Computed values

1. Rb₂N₂F in C2/m, +3.6% shear strain between [001] and [010]: DFT-PBEsol electronic DOS in a window of about ±0.2 eV centered on the Fermi energy 0.477 states/eV per atom, E_strained − E_unstrained 1.080 meV per atom, shearing stress 0.455 GPa